At the PBEsol level, MnZnO2 (P3m1, no. 156) (biaxially strained by -1.5% in the (0001) plane) shows a density of states within about 0.2 eV of the Fermi energy of 0.102 states/eV per atom, a spin polarization near the Fermi level of 78.18 %, a largest on-site spin moment of 4.322 Bohr magnetons, a ΔE vs. the undeformed cell of 2.954 meV atom⁻¹ and an average in-plane stress (σ_xx + σ_yy)/2 (tensile > 0) of -2.444 GPa.
According to PBEsol, CuZr (Pm-3m) (+3% biaxial strain in the (111) plane, other dimensions held) has a density of states within about 0.2 eV of the Fermi energy of 1.436 states/eV per atom, an avg. Fermi velocity v_F of 2.835 10⁵ m/s, a ΔE vs. the undeformed cell of 26.21 meV atom⁻¹ and an average in-plane stress (σ_xx + σ_yy)/2 (tensile > 0) of 7.627 GPa.